Calculated properties

compound, space group, theory, mean electron mass [m_e]
BaLi2Se2, "P-3m1, trigonal", r2SCAN+rVV10, 0.62